crystal; space group; system; functional; remark; result
BiScO4; P2/c; -; the study of doping limits (r²SCAN, against HSE06's band edges); -; "EC − EF at the n-type doping limit 0.03 eV; p-type doping limit relative to the valence band maximum 1.63 eV"
Pt2Ca3 (10-10); R-3, rhombohedral; -; r2SCAN; -; surface formation energy 0.81 J/m^2
ordered RhIn0.5Ga0.5 (102); P4/mmm, tetragonal; -; r2SCAN; -; surface formation energy 1.32 J/m^2
RhI3; C2/m, monoclinic; -; r²SCAN+rVV10; -; magnetic moment 0.00 Bohr magnetons per atom
Cr3Si4; I4/mmm; compare: elements; BEEF-vdW; -; "BEEF-vdW formation energy -0.294 eV atom⁻¹; formation energy uncertainty from the BEEF-vdW ensemble 0.260 eV atom⁻¹"
Al72O71N24S; Cm; -; r2SCAN; -; magnetic moment 0.00 Bohr magnetons per atom
TaFe3Sr3Si2O14; P321, trigonal; -; PBE0; the magnetic order is undecided; magnetic moment 0.22 Bohr magnetons per atom
GaWTi2 (110); Fm-3m, cubic; -; r2SCAN; -; non-dissociative H2O adsorption energy with the r2SCAN functional -0.90 eV